1. tetragonal (P42/nmc) HfO2 with Y on 6.25% of the cation sites and compensating vacancies on 1.56% of the O sites, clamped to the polar phase's (111) plane at +1% biaxial strain, in its own lowest orientation, one quasi-random Hf30Y2O63 cell: r2SCAN+rVV10 (remark: the tetragonal cell is distorted, and is tetragonal only on average) mean bond length of O 2.140 Å